crystal, case, theory, remark, result
non-crystalline In–Ga–Zn oxide with [In]:[Ga]:[Zn] = 4:2:3, "Zn atom (with a share of the trapped electrons; neighbours O at 1.96, 2.02 and 2.04 Å; nearest metal In at 2.63 Å; 2.3 Å from the defect) at interstitial H (charge -1; as a hydroxyl; nearest metals Zn at 2.3 Å, Zn at 2.3 Å, Zn at 2.5 Å, In at 2.7 Å and In at 3.1 Å)", LAK on r²SCAN geometries, "such values missed their lab check; a learned potential made the glass; it may ionize in a larger cell; metals trap two of the electrons, and in HSE06 such forms are almost never as stable as charge +1", C_Q (e²qQ/h) of ⁶⁷Zn 9.7 MHz; η (EFG) 0.44
CHCCHCHCO adsorbate on Mo(110), -, RPBE//rev-vdW-DF2, the same calculation in rev-vdW-DF2 missed its lab check, "formation energy (gas-phase references: CH4, H2O, H2) 5.08 eV"
pair of neutral Ne and Zn atoms in vacuum, most stable electronic state found within the spin-unrestricted approach, scalar-relativistic r²SCAN, -, ⟨S**2⟩ at r = 2.8 Å 0.00; ⟨S**2⟩ at r = 3 Å 0.00
F_O in amorphous In-Ga-Zn-O (In:Ga:Zn = 1:3:2), "site: O, original bonds: O–Ga 1.84 Å, O–Ga 1.85 Å, O–Zn 1.99 Å", HISS, "a learned potential made the glass; not checked against measurements; one site in one model; the ion has left its site, so it's more like an interstitial near a neutral vacancy", E_CBM - E(+/-) 0.12 eV
gaseous CoCl, name: cobalt monochloride, binary-encounter-Bethe (BEB) theory on Hartree-Fock orbitals with an ωB97M-V threshold, not checked against measurements; its ionization threshold is unsure; Hartree-Fock's electronic state may differ from DFT's, total electron ionization cross section at 70 eV 6.58 Å²; total electron ionization cross section at 100 eV 6.34 Å²; total electron ionization cross section at 200 eV 5.12 Å²; total electron ionization cross section at 500 eV 3.16 Å²; total electron ionization cross section at 1000 eV 1.98 Å²
the Σ19 (331)[1-10] symmetric tilt grain boundary in fcc Ir, -, r²SCAN, not checked against measurements, "work of separation, W_sep 4.51 J m⁻²"
gaseous ZnCl(acac), name: (acetylacetonato)chlorozinc, binary-encounter-Bethe (BEB) theory on Hartree-Fock orbitals with an ωB97M-V threshold, not checked against measurements, total electron ionization cross section at 70 eV 18.2 Å²; total electron ionization cross section at 100 eV 18.2 Å²; total electron ionization cross section at 200 eV 15.3 Å²; total electron ionization cross section at 500 eV 9.49 Å²; total electron ionization cross section at 1000 eV 5.93 Å²
amorphous SiO2 surface model (OH coverage = 4.1 nm⁻²), "band of the symmetric C-H stretch of CH3 bonded to O (2 modes per cell) at the reacting site after the step O-H* + Si(nPr)(OMe)3 → O-Si(nPr)(OMe)2* + MeOH, 1.5 nm² supercell", GGA-PBEsol, "not checked against measurements; one small patch, and a learned potential made the glass; the product may have lower forms; rough, from few k-points", in-plane IR intensity per cell (x + y) 52 km/mol